r²SCAN+rVV10 run on Pm-3m NbIr3(100) deposited on F-43m ZnS(100), lattice match 2 finished: d_min (film–substrate) = 2.40 Å, interface dipole barrier = -1.22 eV
r²SCAN+rVV10 run on R-3m PtCoO2(01-12) on P63mc GaN(0001)B, fit 2 finished: d_min (film–substrate) = 1.93 Å, interface dipole barrier = -1.27 eV
r²SCAN+rVV10 run on Fm-3m Au(111) on Fm-3m HgF2(111), fit 2 finished: d_min (film–substrate) = 2.38 Å, interface dipole barrier = -1.06 eV
r²SCAN+rVV10 run on Pm-3m LaSn3(110) deposited on Fm-3m KBr(100), lattice match 2 finished: d_min (film–substrate) = 3.19 Å, interface dipole barrier = 1.04 eV
r²SCAN+rVV10 run on Fd-3m ZnGa2O4(100) on F-43m InP(100), fit 2 finished: d_min (film–substrate) = 2.14 Å, interface dipole barrier = 0.00304 eV
r²SCAN+rVV10 run on Im-3m Na(100) deposited on I4/mmm Ba2PbO4(001) finished: d_min (film–substrate) = 2.20 Å, interface dipole barrier = 0.365 eV
r²SCAN+rVV10 run on Fm-3m TiC(100) on Pnma MoO3(100) finished: d_min (film–substrate) = 2.12 Å, interface dipole barrier = -2.05 eV
r²SCAN+rVV10 run on Cmcm ScGe(001) deposited on R3m Sb2TeSe2(0001) finished: d_min (film–substrate) = 2.67 Å
r²SCAN+rVV10 run on I4_1/amd Sn(110) deposited on Fm-3m NaI(100) finished: d_min (film–substrate) = 3.65 Å, interface dipole barrier = 0.226 eV
r²SCAN+rVV10 run on P6_3/mmc Sc2O2S(0001) deposited on Fd-3m C(100) finished: d_min (film–substrate) = 1.43 Å
r²SCAN+rVV10 run on Fm-3m VH2(110) on Fm-3m SrS(100), fit 2 finished: d_min (film–substrate) = 2.44 Å, interface dipole barrier = 1.34 eV
r²SCAN+rVV10 run on Pbcm CaNb2O4(010) deposited on P4bm Ba2TiSi2O8(110) finished: d_min (film–substrate) = 2.09 Å